Simulation summary

Cr3Si-type Mo3Al
functional: TM
DOS within ~0.4 eV of EF: 0.454 states/eV per atom

PdTe2 (Pnma), Se substituting for Te (site 2 of 2), 1 in 16
functional: hybrid DFT (HSE06)
DOS within ~0.4 eV of EF: 0.359 states/eV per atom